First-principles data

| Formula | Space group | Theory | Computed band gap [eV] |
|---|---|---|---|
| Fe10ZrSc | Pmmm, no. 47 | r2SCAN meta-GGA | 0.0 |